Simulation summary

At the TPSS level, a neutral Na-on-Pd antisite defect (Na_Pd) in a sheet of Na2PdCl6 (36-atom cell) shows a work function of 7.7 eV.